Crystal & Symmetry & Method & Remark & Result \\
\hline
Cs2SiCl6 & No. 225 & MVS & - & theoretical lowest direct band-gap energy E_dir 4.468 eV \\
La2CF2 & No. 164 & PET-MAD-S 1.6 (machine-learned potential) & - & formation energy per atom -2.6 eV per atom \\
TiIr3O8 & No. 148 & HSE06 & doubtful: it includes the strain energy of another functional's geometry & formation energy per atom -1.2 eV per atom \\
MnCo & No. 221 & PBEsol & - & magnetic moment per atom 2.0 μB/atom \\